DFT results

We ran DFT (PBEsol) on TiBiFeRuO6 (space group R3, no. 146) and found that its net moment is 0.50 μB/atom.
When Fe3Co2Ni (space group P-3m1) is calculated with r²SCAN+rVV10, the net moment is 2.27 μB/atom.
We ran DFT (PBEsol) on Fe3Sn(0001) (space group P63/mmc, no. 194) (8.5 Å thick film) and found that its net moment is 1.74 μB/atom.
When a 2D sheet of CrAsS4 is calculated with DFT (PBE) (remark: not the ground state), the net moment is 0.50 μB/atom.
When the (110) surface of β-Cu2P2O7 (space group C2/m) (15.6 Å film) is calculated with DFT (PBE) (remark: doubtful), the net moment is 0.17 μB/atom.
We ran DFT (PBEsol) on CrTiZrN3 (space group Imm2) and found that its net moment is 0.37 μB/atom.
When LiMnAs(1 0 0) (space group P4/nmm, no. 129) (9.6 Å thick film) is calculated with DFT (LDA) (remark: not the ground state), the net moment is 0.67 μB/atom.
We ran WC on TiNbO4 (space group I-4m2, no. 119) and found that its net moment is 0.09 μB/atom.